Computed values

MIM structure with a monoclinic ZrO2(010) dielectric, TiN(001) electrodes and 5.5 × 10¹⁴ cm⁻² of excess O, O atom (bonded to 1 Ti at 1.98 Å and 2 Zr at 2.08 to 2.17 Å; 0.9 Å from the defect's centre; 2.0 Å into the monoclinic ZrO2(010) from the electrode's outer plane) at an O vacancy (2.0 Å into the monoclinic ZrO2(010) from the electrode's outer plane) in a stack / LAK ΔSCF on r2SCAN geometries (remark: atoms' shifts narrowly missed their lab check; one small model of the interface; includes a wider rearrangement of the stack; atoms move off their sites; the defect has rebonded away from its first site) / O 1s core-level shift relative to the same atom in the defect-free structure 0.48 eV